First-principles data

monoclinic LaPSe4 (P21/m, #11), P 2p3/2 core level; hybrid DFT (HSE06); EB referred to the valence-band maximum (VBM): 130.68 eV
HfS3 (P21/m), Hf 4f7/2 core level; hybrid DFT (HSE06); EB referred to the valence-band maximum (VBM): 14.69 eV
2H-MoSe2 (P63/mmc), Se 3d core level, reference: 2H-NbSe2, in space group 194; DFT (r2SCAN); EB referred to the valence-band maximum (VBM): 53.97 eV; core-level binding energy shift: 0.87 eV; initial-state term of the binding energy shift ΔEB: 0.57 eV; relaxation contribution to the binding energy shift: 0.30 eV
ZrVF6 (Fm-3m), F 1s core level; r2SCAN+U; EB referred to the valence-band maximum (VBM): 686.05 eV
rhombohedral ordered ZnSe0.5S0.5 (R3m, #160), Se 3d5/2 core level; hybrid DFT (HSE06); EB referred to the valence-band maximum (VBM): 52.56 eV
inverse spinel nickel(II) aluminate (Imma, #74), O 1s core level, reference: IrO2, in space group 136; DFT (r2SCAN); EB referred to the valence-band maximum (VBM): 530.29 eV; core-level binding energy shift: 0.29 eV; initial-state term of the binding energy shift ΔEB: -1.99 eV; relaxation contribution to the binding energy shift: 2.28 eV
alpha-tellurium(IV) oxide, O 1s core level, reference: IrO2, in space group 136; DFT (r2SCAN); EB referred to the valence-band maximum (VBM): 528.67 eV; core-level binding energy shift: -1.33 eV; initial-state term of the binding energy shift ΔEB: -2.58 eV; relaxation contribution to the binding energy shift: 1.25 eV
Sr2SnSe3F2 (Pnma), Sr 3d core level, reference: strontium, in space group 225; DFT (r2SCAN); EB referred to the valence-band maximum (VBM): 132.73 eV; core-level binding energy shift: -1.47 eV; initial-state term of the binding energy shift ΔEB: -3.06 eV; relaxation contribution to the binding energy shift: 1.58 eV
monoclinic ordered CuGaSe1.5S0.5 (C2, #5), S 2p core level, reference: 2H-TaS2, in space group 194; DFT (r2SCAN); EB referred to the valence-band maximum (VBM): 162.46 eV; core-level binding energy shift: 1.65 eV; initial-state term of the binding energy shift ΔEB: 1.20 eV; relaxation contribution to the binding energy shift: 0.45 eV
rhombohedral AgInS2 (silver indium disulfide) (R-3m, #166), In 3d core level, reference: indium, in space group 139; DFT (r2SCAN); EB referred to the valence-band maximum (VBM): 444.02 eV; core-level binding energy shift: 0.12 eV; initial-state term of the binding energy shift ΔEB: -0.58 eV; relaxation contribution to the binding energy shift: 0.70 eV
chalcopyrite zinc tin diarsenide, Zn 2p core level, reference: zinc, in space group 194; DFT (r2SCAN); EB referred to the valence-band maximum (VBM): 1021.46 eV; core-level binding energy shift: -0.34 eV; initial-state term of the binding energy shift ΔEB: -0.90 eV; relaxation contribution to the binding energy shift: 0.56 eV
altaite (lead monotelluride), Te 3d core level, reference: NiTe2, in space group 164; DFT (r2SCAN); EB referred to the valence-band maximum (VBM): 571.83 eV; core-level binding energy shift: -0.79 eV; initial-state term of the binding energy shift ΔEB: -1.29 eV; relaxation contribution to the binding energy shift: 0.50 eV